With HSE06-D3(BJ)//r2SCAN+rVV10, we obtain for the reaction O-H* + O-Zr(NMe2)3* → (O)2Zr(NMe2)2* + HNMe2 (later ligand exchange; following O-H* + Zr(NMe2)4 → O-Zr(NMe2)3* + HNMe2; the grafted Zr is bonded to two O of the surface) on hydroxylated m-HfO2(-111) (2.3 terminal OH nm⁻², 2.3 bridging OH nm⁻²) (1.31 nm² cell) (remark: not checked against measurements; other bonds change too) a ΔE to the non-interacting products (reaction energy) of 1.96 eV, an E_rxn, adsorbed final state, no desorption of 0.47 eV and a desorption energy of the gas-phase product of 1.48 eV.